the (111) facet of NiSi, Ni/Si-terminated, with adsorbed SiH (1.16 nm² cell) was studied in r2SCAN+rVV10//rev-vdW-DF2 (remark: not checked against measurements; lies above a mixture of thinner and denser layers in rev-vdW-DF2), where its average formation energy per adsorbed species at 3.5 per square nanometre, relative to SiH4 and H2 in the gas phase equals -0.88 eV and its average formation energy per adsorbed species at 5.2 per square nanometre, relative to SiH4 and H2 in the gas phase equals -0.64 eV.
Within r2SCAN+rVV10//rev-vdW-DF2, an adlayer of atomic Si on Mo/Si-terminated tetragonal MoSi2(110) (1.25 nm² cell) (remark: not checked against measurements) is found to have an average formation energy per adsorbed species at 0.8 per square nanometre, relative to SiH4 and H2 in the gas phase of -0.49 eV, an average formation energy per adsorbed species at 2.4 per square nanometre, relative to SiH4 and H2 in the gas phase of -0.51 eV, an average formation energy per adsorbed species at 11.2 per square nanometre, relative to SiH4 and H2 in the gas phase of -0.35 eV and an average formation energy per adsorbed species at 13.6 per square nanometre, relative to SiH4 and H2 in the gas phase of -0.34 eV.
Within optB88-vdW//rev-vdW-DF2, an overlayer of CH3O on Si-terminated C54-phase TiSi2(111) (1.36 nm² cell) (remark: not checked against measurements; the surface itself rearranges; lies above a mixture of thinner and denser layers in rev-vdW-DF2) is found to have an adlayer energy of formation normalized per adsorbate, 4.4 adsorbates per nm², reference gases CH4, H2O and H2 of -0.10 eV.
Within RPBE//rev-vdW-DF2, CH3O adlayer on Si-terminated Mo3Si(110) (1.35 nm² cell) (remark: not checked against measurements; the surface itself rearranges; at best metastable in rev-vdW-DF2) is found to have an adlayer energy of formation normalized per adsorbate, 12.6 adsorbates per nm², reference gases CH4, H2O and H2 of 1.93 eV.